First-principles data

DFT (PBEsol) gives the band of the symmetric N-C stretch of CH3 bonded to N (one mode per cell) at the reacting site after the step SiMe3(NMe2) → SiMe3* + NMe2* on clean monoclinic HfO₂(1̄11) surface (1.3 nm² supercell) (remark: not checked against measurements; the product may have lower forms; rough, from few k-points) an IR intensity per cell summed over both in-plane directions of 25 km/mol.
DFT (PBEsol) gives the band of the O-H stretch of weakly hydrogen-bonded OH bonded to Si (the higher in wavenumber of 2 such; 2 modes per cell) at the reacting site before the step O-H* + RuCp2 → O-Ru(C5H5)* + CpH on (101)-oriented alpha-cristobalite SiO₂ with 4.9 Q3 Si-OH surface sites per nm² (1.6 nm² supercell) (remark: not checked against measurements; rough, from few k-points) an IR intensity per cell summed over both in-plane directions of 790 km/mol.
DFT (PBEsol) predicts that the band of the in-plane vibration of H bonded to three Ru (the higher in wavenumber of 2 such; one mode per cell) at the reacting site after the step MeOH → OMe* + H* (MeOH dissociates at a bond to H) on Ru(0001) + 1/4 ML O (hcp hollows, 2×2) (1.0 nm² supercell) (remark: not checked against measurements; the product may have lower forms) has an I_IR per cell (E ⊥ surface) of 0.8 km/mol.
r²SCAN+rVV10 gives the band of the up-and-down vibration of H bonded to three Ir (mixed with the in-plane vibration of H bonded to three Ir; 2 modes per cell) at the reacting site after the step SiH3* → SiH2* + H* (earlier: SiH4 dissociates at its bond to H) on pristine Ir(111) (1.0 nm² supercell) (remark: not checked against measurements; one H had left the Si atom beforehand, which the equation doesn't show; the product may have lower forms) an I_IR per cell (E ⊥ surface) of 0.8 km/mol.